Sc substituting for one Si atom at a depth of 6.1 Å in Si-terminated CoSi2(111)
functional: rev-vdW-DF2
z(Sc) − z(top atoms of clean surface): -6.05 Å
off-centre displacement of the scandium atom: 0.04 Å
shortest Sc–Co distance: 2.42 Å
shortest Sc–Si distance: 2.75 Å
partial charge on Sc from Bader analysis: 1.32 e
max. host atom displacement: 0.20 Å